Calculated properties

formula, theory, remark, static dielectric constant
glassy (Ta2O5)0.6(MgO)0.4, r²SCAN, a learned potential made the glass, 16.9
amorphous In69Zn23Sn8 oxide, r²SCAN, a learned potential made the glass, 15.5
glassy (Y2O3)0.493(ZrO2)0.269(SiO2)0.134(HfO2)0.104, r²SCAN, a learned potential made the glass, 17.8
glassy Si34Te53Se13 (at.%), r²SCAN, a learned potential made the glass, 9.43